Computed values

LDA predicts that Mo₂Re₂S₇Se (#156) (+4.5% biaxial strain in (0001), no Poisson relaxation) has an electronic density of states near the Fermi level (within about 0.4 eV) of 0.452 states/eV per atom.
LDA predicts that W₃VO₈ (#12) has an electronic density of states near the Fermi level (within about 0.4 eV) of 0.436 states/eV per atom.
rSCAN predicts that TiTa₃Co₈ (#156) has an electronic density of states near the Fermi level (within about 0.4 eV) of 1.315 states/eV per atom.
BLYP gives Hf₃Ti₂Ga₃ (#193) an electronic density of states near the Fermi level (within about 0.4 eV) of 0.879 states/eV per atom, a DOS spin polarization near E_F of -4.30 % and a max. atomic spin moment m_s of 0.251 μ_B.
PBE gives Sc₃P₂ (#83) ((001) in-plane biaxial strain of -0.5%) an electronic density of states near the Fermi level (within about 0.4 eV) of 0.838 states/eV per atom, a strain-induced change in total energy of 0.662 meV/atom and an average in-plane stress (σ_xx + σ_yy)/2 (tensile > 0) of -0.997 GPa.
PBEsol predicts that TaNbMo₂Ni₁₂ (#25) has an electronic density of states near the Fermi level (within about 0.4 eV) of 0.688 states/eV per atom.
rev-vdW-DF2 predicts that ordered SnTe₁.₅S₀.₅ (#8) ((010) in-plane biaxial strain of +1.5%) has an electronic density of states near the Fermi level (within about 0.4 eV) of 0.531 states/eV per atom, a strain-induced change in total energy of 2.092 meV/atom and an average in-plane stress (σ_xx + σ_yy)/2 (tensile > 0) of 0.657 GPa.
PBE predicts that Ge₂BiGa₃Se₈ (#21) (using the Ge₂BiSb₃Se₈ cell parameters) (remark: doubtful) has an electronic density of states near the Fermi level (within about 0.4 eV) of 0.415 states/eV per atom.
TPSS gives spinel MnTi₂O₄ an electronic density of states near the Fermi level (within about 0.4 eV) of 0.499 states/eV per atom, a DOS spin polarization near E_F of -48.39 % and a max. atomic spin moment m_s of 4.169 μ_B.
vdW-DF2 gives ordered CuS₀.₅Se₀.₅ (#156) ((0001) in-plane biaxial strain of +0.75%) an electronic density of states near the Fermi level (within about 0.4 eV) of 0.311 states/eV per atom.
PBE gives Ag₁₁CuSn₄ (#42) ((010) in-plane biaxial strain of -1.5%) an electronic density of states near the Fermi level (within about 0.4 eV) of 0.260 states/eV per atom, a strain-induced change in total energy of 2.613 meV/atom and an average in-plane stress (σ_xx + σ_yy)/2 (tensile > 0) of -1.421 GPa.
PBE predicts that HfTa3O8 (R-3) has an electronic density of states near the Fermi level (within about 0.4 eV) of 0.654 states/eV per atom.
LDA gives ordered CdS₀.₅Se₀.₅ (#123) an electronic density of states near the Fermi level (within about 0.4 eV) of 0.283 states/eV per atom, a Voigt–Reuss–Hill shear modulus of 37.21 GPa, an aggregate Young's modulus Y (VRH) of 96.84 GPa and a Voigt-Reuss-Hill Poisson ratio ν_VRH of 0.301.
PBE+rVV10L gives AlTaTe₄ (#187) an electronic density of states near the Fermi level (within about 0.4 eV) of 0.666 states/eV per atom.
PBE predicts that HfFe6Ge6-type LuMn₆Sn₆ (spin-restricted) (remark: doubtful) has an electronic density of states near the Fermi level (within about 0.4 eV) of 1.682 states/eV per atom.
PBE predicts that ZrSnSe₄ (#74) has an electronic density of states near the Fermi level (within about 0.4 eV) of 0.278 states/eV per atom.
LDA gives klockmannite copper monoselenide (+2% uniaxial deformation along [0001]) an electronic density of states near the Fermi level (within about 0.4 eV) of 0.324 states/eV per atom.
r2SCAN predicts that Ti₂S₂TeSe (#156) has an electronic density of states near the Fermi level (within about 0.4 eV) of 0.311 states/eV per atom.
PBEsol predicts that FeGeSi (#46) (in the ferromagnetic phase) has an electronic density of states near the Fermi level (within about 0.4 eV) of 0.523 states/eV per atom, a DOS spin polarization near E_F of -32.01 % and a max. atomic spin moment m_s of 1.047 μ_B.
r2SCAN+rVV10 gives SnPd₄Te₅Se₅ (#156) (-2.25% uniaxial deformation along [1-100]) an electronic density of states near the Fermi level (within about 0.4 eV) of 0.454 states/eV per atom, a strain-induced change in total energy of 2.367 meV/atom and a tension-positive uniaxial stress of -1.313 GPa.
LDA gives Sc₅FeN₆ (#164) (remark: doubtful) an electronic density of states near the Fermi level (within about 0.4 eV) of 0.234 states/eV per atom and a DOS spin polarization near E_F of -69.38 %.
rSCAN gives ordered NiGe₀.₂₅Si₀.₇₅ (#26) an electronic density of states near the Fermi level (within about 0.4 eV) of 0.259 states/eV per atom.
LAK gives Mo6C5 (C2/m) (+1.6% biaxial strain in the (001) plane) an electronic density of states near the Fermi level (within about 0.4 eV) of 0.576 states/eV per atom, a strain-induced change in total energy of 5.410 meV/atom and an average in-plane stress (σ_xx + σ_yy)/2 (tensile > 0) of 4.620 GPa.
LDA gives As₃Ga₃N₄Sb₂ (#156) (pressure: 1 GPa) an electronic density of states near the Fermi level (within about 0.4 eV) of 0.326 states/eV per atom.
PBEsol predicts that TaMnFe₄ (#187) has an electronic density of states near the Fermi level (within about 0.4 eV) of 1.058 states/eV per atom, a DOS spin polarization near E_F of 2.79 % and a max. atomic spin moment m_s of 3.263 μ_B.
r2SCAN predicts that Al4Hf3C6 (R-3m) (+0.75% biaxial strain in the (0001) plane) (remark: doubtful: the k-mesh, or the interpolation on it, may be too coarse) has an electronic density of states near the Fermi level (within about 0.4 eV) of 0.130 states/eV per atom.
PBEsol predicts that Zr₃Ta₃Al₂C₄ (#156) (using the Ti₃Ta₃Al₂C₄ cell parameters) has an electronic density of states near the Fermi level (within about 0.4 eV) of 0.335 states/eV per atom.
PBE predicts that HfV2H4 (I41/a) (-1.5% biaxial strain in the (001) plane) has an electronic density of states near the Fermi level (within about 0.4 eV) of 0.486 states/eV per atom, a strain-induced change in total energy of 2.666 meV/atom and an average in-plane stress (σ_xx + σ_yy)/2 (tensile > 0) of -3.305 GPa.
PBE gives Sc₈P₃I₃ (#12) an electronic density of states near the Fermi level (within about 0.4 eV) of 0.818 states/eV per atom, a Voigt–Reuss–Hill shear modulus of 24.22 GPa and an aggregate Young's modulus Y (VRH) of 62.20 GPa.
PBEsol gives tungsten telluride (#205) an electronic density of states near the Fermi level (within about 0.4 eV) of 1.254 states/eV per atom.
r2SCAN predicts that HfMoN2 (P-6) (+3% uniaxial strain along [0001], other dimensions held) has an electronic density of states near the Fermi level (within about 0.4 eV) of 0.173 states/eV per atom.
PBE gives Hf₅Si₃ (#193) (using the Ti₅Si₃ cell parameters) an electronic density of states near the Fermi level (within about 0.4 eV) of 0.376 states/eV per atom.